DFT results

According to EAM (force field), Co5 Ni1 Pd4 (P3m1, #156) has a lowest optical phonon at the zone centre (negative if imaginary) of 33.75 cm⁻¹.
At the r²SCAN level, Co4 Ge4 Hf3 (Immm, #71) shows a volume of 14 Å³/atom.
According to SevenNet-l3i5 (machine-learned potential), As1 F1 Sr1 (Cmcm, #63) (remark: doubtful: it relaxed to a cell whose proportions differ from the given one's by over 8%) has a bulk modulus of 49 GPa.
At the MS1 level, Al1 C2 Nb2 Ti1 (P6₃/mmc, #194) shows an energy of formation of -0.7 eV/atom.